DFT results

[PBEsol on rescaled r²SCAN geometries] Cu [Fm-3m], Si_Cu + B_i defect complex, periodic simulation cell of 108 sites (remark: not checked against measurements; the lone B has another site of nearly the same energy; may not be converged with the k-mesh): binding energy of the lowest-energy configuration found (positive = attractive) = 0.009 eV